SrMg2BiSb (space group P3m1), holes by HSE06 + SOC => thermopower S with 1e+18 carriers/cm³ at 600 K 474 μV K⁻¹, thermopower S with 1e+19 carriers/cm³ at 600 K 285 μV K⁻¹, thermopower S with 1e+20 carriers/cm³ at 600 K 130 μV K⁻¹
Ac₂O₃ (actinium oxide) (space group P3̄m1), free holes by HSE06 + SOC => thermopower S with 1e+18 carriers/cm³ at 600 K 810 μV K⁻¹, thermopower S with 1e+19 carriers/cm³ at 600 K 612 μV K⁻¹, thermopower S with 1e+20 carriers/cm³ at 600 K 414 μV K⁻¹, thermopower S with 1e+21 carriers/cm³ at 600 K 218 μV K⁻¹